{"formula": "Mo(110)-(2×1) with 0.5 ML of O in threefold hollow sites", "case": "surface Mo atom (bonded to 2 O and 10 Mo, and to O of the adsorbate; 1.1 Å below the adsorbate-free surface's top heavy atom) beside intact adsorbed AlMe2(OiPr), 0.89 nm⁻² coverage", "xc": "RPBE ΔSCF on r2SCAN+rVV10 geometries", "remark": "its lab check passed, but had no case like this; at best metastable, as a reacted form is lower", "Mo 3d5/2 core-level binding energy (CLBE, Fermi-level reference, aligned to one measured peak) [eV]": 228.33, "XPS chemical shift of Mo 3d5/2 from the substrate component [eV]": 0.43}